First-principles data

crystal; method; remark; adsorption Gibbs free energy ΔG_ads(T, p) at T = 200 °C and p = 10 Pa, harmonic approximation [eV]; adsorption Gibbs free energy ΔG_ads(T, p) at T = 300 °C and p = 10 Pa, harmonic approximation [eV]; adsorption Gibbs free energy ΔG_ads(T, p) at T = 400 °C and p = 10 Pa, harmonic approximation [eV]
Al(CH3CH(CH2)CH3)I2 adsorbed on Al/Cu-terminated η2-CuAl(001) (axes b < c < a); rev-vdW-DF2; this method missed its lab check on binding energies; -1.04; -0.75; -0.47
O2 adsorbed on Al/Cu-terminated θ-CuAl2(101); rev-vdW-DF2; "this method missed its lab check on binding energies; some starts fell apart, so it may be short-lived"; -1.84; -1.59; -1.35